Calculations on LiAg3TiSeS3 (R3m) with PBEsol yield a mean atomic volume of 22.6 Å³ per atom. With vdW-DF3-opt1, we obtain for RbCo2P2 (I4/mmm) a mean atomic volume of 17.9 Å³ per atom. With r2SCAN, we obtain for TiMnRhSn (F-43m) (fixed TiMnRhGe cell) a net magnetic moment μ of 0.00 μB per atom. With r2SCAN, we obtain for Ga5PN3Sb (R3m) a density ρ of 5.503 g/cm^3, a mean nearest-neighbour (NN) spacing of 2.059 Å, a cell length a of 3.283 Å, a c of 52.71 Å and an average nearest-neighbor distance at the 4-coordinate N site of 1.989 Å. With PBEsol, we obtain for ZrTa (P4/nmm) (fixed ZrMo cell) a ρph(300 K) in the ab plane of 24.91 μΩ cm, a 300 K lattice-scattering resistivity along c of 42.00 μΩ cm, a total EPC strength λ of 1.106 and an electronic mean free path at T = 300 K of 2.246 nm. With HSEsol, we obtain for In2NiCu (P4/mmm) a computed band gap Eg of 0.00 eV. With PBEsol, we obtain for Y2SbO2 (I4/mmm) an elastic tensor component C33 of 125.0 GPa, an elastic tensor component C44 of 24.81 GPa, a Poisson's ratio (Voigt–Reuss–Hill average) of 0.291, a polycrystalline P-wave velocity of 4.765 km/s, a vt (polycrystal) of 2.589 km/s and an elastic Debye temperature θD of 321.9 K. With LC-ωPBE, we obtain for Ca4P2IBr (P2/m) a computed lowest direct band-gap energy E_dir of 6.965 eV.